First-principles data

HISS run on diamond (C), aluminum–vacancy pair, total magnetic moment 1 μB for q = 0 and 2 μB for q = -1 (remark: this method missed its lab check) finished: transition level above valence band (0/-1) = 1.60 eV, transition level below conduction band (0/-1) = 4.42 eV